When neutral interstitial Tl in cubic Fr2ScTlBr6 (Fm-3m) (30-atom cell, from the pure elements) is calculated with r2SCAN, the defect formation energy is 2.08 eV.